Compound  Symmetry  Theory  Surface energy per unit area [J/m²]
(111)-oriented half-Heusler MgPdSb surface  -  PBEsol  0.93
(010)-oriented Ag₂HgSnTeS₃ surface  Cm  r2SCAN+rVV10  0.46